Calculated properties

Zr6NiAl2 (P-62m) | DFT (r2SCAN) (remark: the magnetic order is undecided) | net magnetic moment μ: 0.00 Bohr magnetons per atom
beryllium metaphosphate (Aea2, no. 41) | r²SCAN+rVV10 | lowest optical phonon frequency ω$_{opt}$(Γ): 82 cm^-1 | highest Γ-point phonon frequency including LO–TO splitting: 1342 cm^-1
Mg$_2$ZnF$_6$ (P321, no. 150) | hybrid DFT (HSE06) | theoretical smallest direct gap: 8.08 eV
NaHoTi$_2$O$_6$ (Pmn2$_1$, no. 31) | DFT (r2SCAN) (remark: 4f moments left out) | net magnetic moment μ: 0.00 Bohr magnetons per atom
defect chalcopyrite mercury thiogallate | hybrid DFT (HSE06) | theoretical smallest direct gap: 2.66 eV; vs experiment: smallest direct gap 2.84 eV (thiogallate, 300 K, optical)
YPdGa (Pnma, no. 62) | DFT (r2SCAN) | D$_{calc}$: 7.49 g/cm3 | energy relative to the most stable decomposition products: -44 meV per atom | E$_{coh}$: 4.63 eV per atom | D(E$_F$): 0.56 per eV per atom
double perovskite barium nickel tungstate | r²SCAN+U | net magnetic moment μ: 0.00 Bohr magnetons per atom
LiNH2 (I-4) | hybrid DFT (HSE06) | theoretical smallest direct gap: 5.25 eV
LiInGa (Cmcm, no. 63) | DFT (r2SCAN) | D$_{calc}$: 5.51 g/cm3 | energy relative to the most stable decomposition products: 87 meV per atom | E$_{coh}$: 2.48 eV per atom | D(E$_F$): 0.29 per eV per atom
Au$_2$TlPb$_3$ (P$\bar{4}$m2, no. 115) | PBEsol with the coupling to phonons | electronic heat capacity coefficient γ$_{el}$: 12.75 mJ/(mol K²)
calcium metaniobate (P$\bar{3}$, no. 147) | an optimally tuned hybrid (PBE-based) | tuned short-range exact-exchange mixing parameter: 23.2 % | Wannier spread Ω of the orbital used for tuning: 1.13 Å²
Lu$_2$NiPd (P4/mmm, no. 123) | DFT (r2SCAN) | D$_{calc}$: 11.41 g/cm3 | E$_{coh}$: 5.03 eV per atom | D(E$_F$): 0.564 per eV per atom
ilmenite-type zinc metagermanate | DFT (r2SCAN) | Fröhlich α$_e$: 1.28 | binding energy of the large electron polaron: 92.5 meV | Fröhlich α$_h$: 4.25 | large hole polaron binding energy: 326.9 meV | electronic dielectric constant used for the polaron calculation: 4.01 | static dielectric constant ε$_0$ in the Fröhlich polaron model: 14.1
Na$_6$H$_2$TeS (P4/mmm, no. 123) | r²SCAN+rVV10 | net magnetic moment μ: 0.00 Bohr magnetons per atom
Rh$_2$AgSn (Fm$\bar{3}$m, no. 225) | DFT (r2SCAN) | volume per atom: 15.9 Å³ per atom
Pb$_3$TeSe$_2$ (P$\bar{3}$m1, no. 164) | r²SCAN+rVV10 | D$_{calc}$: 8.21 g/cm3 | energy relative to the most stable decomposition products: 7 meV per atom | E$_{coh}$: 3.47 eV per atom
Ca$_6$CBi$_2$O (Fm$\bar{3}$m, no. 225) | r²SCAN+rVV10 | D$_{calc}$: 4.82 g/cm3 | energy relative to the most stable decomposition products: 18 meV per atom | E$_{coh}$: 4.16 eV per atom
LaRh$_3$B$_2$ (P6/mmm, no. 191) | DFT (r2SCAN) | frequency of the highest optical mode at q = 0 neglecting LO–TO splitting: 549 cm^-1 | frequency of the lowest-lying optical mode: 108 cm^-1 | frequency ω for in-phase motion of lanthanum and its periodic copies: 102 cm^-1
Ca$_3$Mg$_2$AgPb$_3$ (P$\bar{6}$m2, no. 187) | DFT (r2SCAN) | volume per atom: 27.7 Å³ per atom
rhombohedral barium cerate | HSE06, on the structure from r²SCAN, of the electrons alone, at long wavelengths | Δn (HSE06): 0.039 | refractive index n (HSE06): 2.100
MgCuGa (Pnma, no. 62) | r²SCAN+rVV10, from the optical spectrum | ω$_p$,intra: 5.85 eV
Na$_2$SrP$_4$O$_{12}$ (P4/nbm, no. 125) | DFT (r2SCAN) | largest principal value of the r2SCAN BTE lattice thermal conductivity tensor at 300 K: 2.20 W m-1 K-1 | phonon mean free path at which the normalized cumulative κ$_L$ reaches 0.5 (BTE with r2SCAN, T = 300 K): 10.1 nm | direction-averaged phonon thermal conductivity of the isotopically pure crystal at 300 K from the Boltzmann transport equation with r2SCAN: 2.07 W m-1 K-1 | r2SCAN BTE 4ph share of heat-carrying phonon scattering at T = 300 K: 19 %
lithium calcium silicate (Cm, no. 8) | DFT-PBEsol | net magnetic moment μ: 0.00 Bohr magnetons per atom
Ni2Al (P-3m1) | r²SCAN, from the Fermi surface | average unscreened plasma frequency: 5.60 eV